Simulation summary

Task: estimate the LAK + Boltzmann transport with a constant mean free path result for alpha-PdBi2 (crystal structure from r²SCAN, cell edges b, c, a in order of increasing length) (remark: not checked against measurements).
Answer: transverse orbital magnetoresistance Δρ/ρ (averaged over three axes, with field times mean free path at 100 T nm) 3.3 %, transverse orbital magnetoresistance Δρ/ρ (averaged over three axes, with field times mean free path at 1000 T nm) 67 %, longitudinal orbital magnetoresistance Δρ/ρ (averaged over three axes, with field times mean free path at 100 T nm) 1.8 % and longitudinal orbital magnetoresistance Δρ/ρ (averaged over three axes, with field times mean free path at 1000 T nm) 33 %

Task: estimate the ωB97X-D3(BJ) result for gaseous ZrCl3(NEt2)⁻ (doublet, anion of: trichloro(diethylamido)zirconium).
Answer: largest Cl-Zr-N angle 126 degrees

Task: estimate the r2SCAN+rVV10 on rescaled rev-vdW-DF2 geometries result for inward hopping of F at the Si termination of NiSi2(111) (starting at the energetically preferred surface site and ending at the preferred site in the first 2.58 Å below the surface, 2.0 F atoms/nm²) (remark: not checked against measurements; a whole plane shifted sideways, so it may depend on the slab's size; a lower route may have been missed).
Answer: overall barrier (without zero-point energy) 4.96 eV

Q: What does r2SCAN+rVV10 give for a substrate-free ZrO2 film with a thickness of 8 cation layers, cut parallel to the (101) plane of the polar Pca21 crystal (polar axis [001], coverage of 3 H2O per 37 Å² on each face, with 1 H⁺ per 37 Å² shifted from the positive face to the negative face) (remark: not checked against measurements)?
A: The surface stress along the cell's 5.06 Å edge (positive if tensile) is 0.79 N/m, the surface stress perpendicular to the cell's 5.06 Å edge (positive if tensile) is 1.07 N/m and the magnitude of the shear surface stress along the cell's 5.06 Å edge is 0.70 N/m.

Task: estimate the ωB97M-V//ωB97X-D3(BJ) result for the gas-phase dissociation SiCpCl⁺ → SiCp⁺ + Cl (remark: not checked against measurements).
Answer: dissociation energy at 0 K 1.29 eV

Task: estimate the RPBE//rev-vdW-DF2 result for NH2(ads) → NH(ads) + H(ads) on Si-terminated IrSi(011) (axes b < a < c) (remark: not checked against measurements).
Answer: reaction energy (each species adsorbed separately) 1.27 eV

Q: What does r2SCAN with semicore states give for an O atom (bonded to 1 In and 2 Ga at 1.81 to 2.18 Å) in amorphous InGaZnO4 of low density (5.53 g/cm³) (defect-free, quenched sample 5) (remark: such values missed their lab check; a learned potential made the glass; the sign means little, as η is near 1)?
A: The quadrupole coupling C_Q of ¹⁷O is -4.09 MHz.

Q: What does r2SCAN+rVV10 give for layered hexagonal (held flat) Ga0.75Sc0.25N with In on 16.7% of the cation sites (stress-free, one quasi-random Ga28Sc12In8N48 cell)?
A: The effective coordination number of N is 4.0 and the mean bond length of N is 2.048 Å.

Task: estimate the optB88-vdW//rev-vdW-DF2 result for Ru(EtCp)(dmpd) adsorbed on Ru(10-15) precovered with 11.8 H per nm² (1.69 nm² cell, dmpd: 2,4-dimethylpentadienyl) (remark: the same calculation in rev-vdW-DF2 missed its lab check on clean surfaces).
Answer: adsorption energy (negative if bound) -2.76 eV and change in adsorption energy from the clean surface (positive if weaker) 1.41 eV

Q: What does LAK + Boltzmann transport with a constant mean free path give for SrTl (space group Pm-3m) (r2SCAN structure) (remark: not checked against measurements)?
A: The transverse orbital magnetoresistance Δρ/ρ (averaged over three axes, with field times mean free path at 100 T nm) is 1.1 %, the transverse orbital magnetoresistance Δρ/ρ (averaged over three axes, with field times mean free path at 1000 T nm) is 27 %, the longitudinal orbital magnetoresistance Δρ/ρ (averaged over three axes, with field times mean free path at 100 T nm) is 0.18 % and the longitudinal orbital magnetoresistance Δρ/ρ (averaged over three axes, with field times mean free path at 1000 T nm) is 3.1 %.

Task: estimate the r2SCAN+rVV10 result for dichlorobis(cyclopentadienyl)hafnium adsorbed on clean Mo(110) surface (surface cell area 1.12 nm²).
Answer: shortest distance from the molecule's Cl to the surface's Mo 2.51 Å, shortest distance from the molecule's Hf to the surface's Mo 3.23 Å, elongation of the molecule's most stretched Hf-Cl bond on adsorption 13 % and net Bader charge of the adsorbed molecule -0.58 e

Q: What does DD-PBE0 on HSE06 geometries give for a Sc interstitial in c-silicon (charge +2, spin 1/2, about C3v symmetry, nucleus: Si with 4 Si at 2.33 to 2.35 Å, 4.82 Å from the atom with the most spin) (remark: the isotropic part lacks core polarization)?
A: The isotropic ²⁹Si hyperfine coupling a is -18.0 MHz and the axial ²⁹Si hyperfine coupling b (A∥ = a + 2b) is -0.10 MHz.

Task: estimate the r2SCAN+rVV10 result for a freestanding MgO thin film with (110) surfaces and 10 cation layers derived from the Fm-3m rocksalt structure ((2×2) surface cell of 50 Å², 1 H2O adsorbed per side) (remark: not checked against measurements).
Answer: mean cation Bader charge in cation layer 1 (counted from the surface, mean of both faces) 1.66 e, mean cation Bader charge in cation layer 2 (counted from the surface, mean of both faces) 1.66 e, mean cation Bader charge in cation layer 3 (counted from the surface, mean of both faces) 1.67 e, mean cation Bader charge in cation layer 4 (counted from the surface, mean of both faces) 1.67 e and mean cation Bader charge in cation layer 5 (counted from the surface, mean of both faces) 1.67 e

Q: What does HSE06-D3(BJ)//r2SCAN+rVV10 give for the reaction O-SiMe2(NMe2)* + H → O-SiMe(NMe2)* + CH4 (ligand's removal by a hydrogen atom; following O-H* + SiMe2(NMe2)2 → O-SiMe2(NMe2)* + HNMe2; the grafted Si is bonded to one O of the surface) on α-cristobalite SiO2(101) with 4.9 single silanols per nm² (1.63 nm² cell) (remark: not checked against measurements)?
A: The activation barrier (from the adsorbed state) is 1.21 eV, the transition-state energy (relative to the separated reactants) is 1.19 eV, the reverse barrier (from the adsorbed products) is 1.97 eV and the overall barrier (largest rise from any state to a later one, desorption included) is 1.21 eV.

Q: What does r2SCAN ΔSCF on r2SCAN+rVV10 geometries give for an F atom (bonded to W; F-W 1.86 Å) of intact adsorbed WF6 on hydroxylated monoclinic HfO2(-111), with 2.3 terminal OH and 2.3 bridging OH per nm² (coverage 0.76 per nm²) (remark: its lab check passed, but had no case like this)?
A: The core-level F 1s binding energy (from the vacuum level of the adsorbate-free surface, calibrated to one measured line) is 689.98 eV.

Task: estimate the PBEsol result for a random distribution of P on the W sublattice of W (tungsten) (space group Im-3m) (6.0 for every 100 atomic sites of the perfect crystal).
Answer: typical distance from P to the nearest P 3.41 Å, typical distance from P to the nearest W 2.60 Å and typical distance from W to the nearest W 2.70 Å